Computed values

Li₂AuIn₂ in I4₁/amd, #141 | DFT-r2SCAN | total magnetic moment per atom 0.00 μB per atom
YThC₄ in P4/mmm, #123 | DFT-r2SCAN | total magnetic moment per atom 0.00 μB per atom
Nb₃Pt₄Sn₄ in Pmm2, #25 | DFT-r2SCAN | total magnetic moment per atom 0.00 μB per atom
Rb2S5 in C2 | r2SCAN+rVV10 | total magnetic moment per atom 0.00 μB per atom
Er₃GaS₆ in Cmc2₁, #36 | DFT-r2SCAN (remark: 4f moments left out) | total magnetic moment per atom 0.00 μB per atom
BaBiBr in I4/mmm, #139 | r2SCAN+rVV10 | total magnetic moment per atom 0.00 μB per atom
BaTaOsP₂ in I4̄m2, #119 | DFT-r2SCAN | total magnetic moment per atom 0.00 μB per atom
NaAgY₂S₄ in P2/m, #10 | DFT-r2SCAN | total magnetic moment per atom 0.00 μB per atom
YPd₂In in P6₃/mmc, #194 | DFT-r2SCAN | total magnetic moment per atom 0.00 μB per atom
Pt₂CuGa in P4/mmm, #123 | DFT-r2SCAN | total magnetic moment per atom 0.00 μB per atom
SrMg2Cd2 in I4/mmm | r2SCAN+rVV10 | total magnetic moment per atom 0.00 μB per atom
CaMgPt₂ in P4/mmm, #123 | DFT-r2SCAN | total magnetic moment per atom 0.00 μB per atom